Simulation summary

tetragonal LaRhC2 (space group P41), neutral native Rh interstitial, 32-atom cell, chemical potentials of the pure elements / PET-MAD-S 1.6 (machine-learned potential) / defect formation enthalpy ΔH_f 1.47 eV
rhombohedral ordered Hg0.5Mg0.5Te (space group R3m), neutral Hg-on-Te antisite defect (next to 1 Hg and 3 Mg), 28-atom cell, chemical potentials of the pure elements / r2SCAN / defect formation enthalpy ΔH_f 2.30 eV
monoclinic FeAl5 (space group P21/m), neutral native Fe interstitial, 36-atom cell, Fe-rich growth conditions / revTPSS (remark: doubtful: it includes the strain energy of another functional's geometry) / defect formation enthalpy ΔH_f 0.79 eV
orthorhombic Fe5Ga3 (space group Cmmm), neutral H at an interstitial site, 32-atom cell, Fe-rich growth conditions / r2SCAN+rVV10 (remark: doubtful: it includes the strain energy of another functional's geometry) / defect formation enthalpy ΔH_f 0.42 eV